Calculated properties

* CaZnF4 (P4/mmm): PBEsol mixing energy relative to CaF2 and ZnF2 in the Fm-3m structure 38.11 meV atom⁻¹